Simulation summary

| Formula | Symmetry | System | Functional | Result | observed |
|---|---|---|---|---|---|
| rock-salt BaO | Fm-3m | gap: G0W0 | the Bethe-Salpeter equation (on r²SCAN's bands) | BSE binding energy of the lowest singlet exciton 0.347 eV; energy offset ΔE of the lowest optically bright exciton from the lowest singlet state 227 meV; splitting between the lowest singlet and the first non-dark singlet 227 meV; ΔEST 18.2 meV | exciton binding energy = 56 meV |
| BiAsO4 | I4_1/amd, tetragonal | gap: HSE06 | the Bethe-Salpeter equation (on r²SCAN's bands) | BSE binding energy of the lowest singlet exciton 0.478 eV; energy offset ΔE of the lowest optically bright exciton from the lowest singlet state 0.000 meV; total oscillator strength f_tot of the first bright exciton 7.35 per nm³; lowest bright exciton oscillator strength for optimally polarised light 11.0 per nm³; ΔEST 233.2 meV | - |
| Rb6OTe2 | P-31m, trigonal | - | the Bethe-Salpeter equation (on r²SCAN's bands) | BSE binding energy of the lowest singlet exciton 0.486 eV; energy offset ΔE of the lowest optically bright exciton from the lowest singlet state 0.000 meV; total oscillator strength f_tot of the first bright exciton 0.40 per nm³; lowest bright exciton oscillator strength for optimally polarised light 1.2 per nm³ | - |
| YBS3 | R32, rhombohedral | - | the Bethe-Salpeter equation (on r²SCAN's bands) | BSE binding energy of the lowest singlet exciton 0.608 eV; energy spacing from the lowest singlet (S1) to the first bright excitonic state 129 meV; total oscillator strength f_tot of the first bright exciton 0.89 per nm³; lowest bright exciton oscillator strength for optimally polarised light 1.3 per nm³; ΔEST 164.3 meV | - |
| antiferroelectric KCN | - | gap: G0W0 | the Bethe-Salpeter equation (on r²SCAN's bands) | BSE binding energy of the lowest singlet exciton 3.410 eV; energy offset ΔE of the lowest optically bright exciton from the lowest singlet state 0.000 meV; total oscillator strength f_tot of the first bright exciton 0.55 per nm³; ΔEST 1369.0 meV | - |
| Sb2O3 | Cmc21 | - | the Bethe-Salpeter equation (on r²SCAN's bands) | BSE binding energy of the lowest singlet exciton 0.330 eV; energy offset ΔE of the lowest optically bright exciton from the lowest singlet state 0.000 meV; total oscillator strength f_tot of the first bright exciton 0.76 per nm³; lowest bright exciton oscillator strength for optimally polarised light 2.3 per nm³ | - |
| Rb2ZrS2F2 | C2/m | - | the Bethe-Salpeter equation (on r²SCAN's bands) | BSE binding energy of the lowest singlet exciton 0.884 eV; energy offset ΔE of the lowest optically bright exciton from the lowest singlet state 0.000 meV; splitting between the lowest singlet and the first non-dark singlet 0.000 meV; total oscillator strength f_tot of the first bright exciton 1.62 per nm³; lowest bright exciton oscillator strength for optimally polarised light 4.9 per nm³; ΔEST 134.7 meV | - |
| PbNiF8 | P-1, triclinic | - | the Bethe-Salpeter equation (on r²SCAN's bands) | BSE binding energy of the lowest singlet exciton 2.855 eV; energy offset ΔE of the lowest optically bright exciton from the lowest singlet state 1906 meV; total oscillator strength f_tot of the first bright exciton 0.27 per nm³; lowest bright exciton oscillator strength for optimally polarised light 0.8 per nm³; ΔEST 604.8 meV | - |